A gain peak (mostly the antisymmetric deformation of CH3 bonded to N) in the infrared difference spectrum (after less before, reacting groups only, field normal to the surface, 20 cm-1 line width) of the step Hf-O-H* + SiH(NMe2)3 → Hf-O-SiH(NMe2)2* + HNMe2 (earlier: HfCl4 binds at O-H and loses Cl as HCl, then H2O replaces the grafted group's Cl with OH, releasing HCl (three times)) on hydroxylated α-cristobalite SiO2(101) (single silanols, 4.9 OH/nm²) (1.6 nm² cell) was studied in r²SCAN+rVV10 (remark: such values missed their lab check in r2SCAN+rVV10; the product may have lower forms), where its wave number (harmonic) equals 1487 1/cm.